Simulation summary

[GGA-PBEsol] α-cristobalite SiO2(101) surface with 4.9 single silanol groups per nm², band of the O-H stretch of weakly hydrogen-bonded OH bonded to Si (mixed with the O-H stretch of OH bonded to Si; the higher in wavenumber of 2 such; one mode per cell) at the reacting site after the step O-SiMe3* + AlMe3 → O-AlMe2* + SiMe4 (earlier: SiMe3(NMe2) binds at O-H and loses NMe2 as HNMe2), 1.6 nm² cell (remark: such values missed their lab check in r2SCAN+rVV10; the product may have lower forms): harmonic frequency = 3616 cm⁻¹